Within DFT (PBEsol), a two-dimensional (2D) nanosheet of MoSe2 (molybdenum(IV) selenide) (uniaxial strain εyy = +2.4%, y in-plane and ⊥ shortest lattice vector) is found to have an ionization energy of 5.41 eV.
A two-dimensional (2D) nanosheet of WS2 (tungsten(IV) sulfide) was studied in DFT (PBEsol), where its ionization energy equals 5.71 eV.
Within HSE06@PBE, a two-dimensional (2D) nanosheet of SnPbSSe (remark: doubtful) is found to have an ionization energy of 3.73 eV.
Within DFT (PBEsol), a two-dimensional (2D) nanosheet of ordered AlSe0.5S0.5 is found to have an ionization energy of 6.04 eV.
A two-dimensional (2D) nanosheet of ordered SnS0.5Se1.5 was studied in SCAN (remark: doubtful), where its ionization energy equals 6.49 eV.
Within r2SCAN meta-GGA, a two-dimensional (2D) nanosheet of Cr4S3OBr4 (remark: doubtful) is found to have an ionization energy of 6.31 eV.
A two-dimensional (2D) nanosheet of MgCl2 (anhydrous magnesium chloride) was studied in r2SCAN meta-GGA, where its ionization energy equals 8.67 eV.
A two-dimensional (2D) nanosheet of GeSb2Se2Te2 (isotropic in-plane strain of +0.75%) was studied in TPSS (remark: doubtful), where its ionization energy equals 5.79 eV.